First-principles data

Compound  Theory  Remark  Resistance-area product [fΩ m²]  Mean electron reflectance [%]  Ballistic Landauer conductance per unit area [×10¹⁵ S/m²]
(30-31)[1-210] symmetric tilt GB in hcp Hf  PBEsol+SOC + Landauer transport  the same calculation in r2SCAN missed its lab check  2.82  58.5  0.2079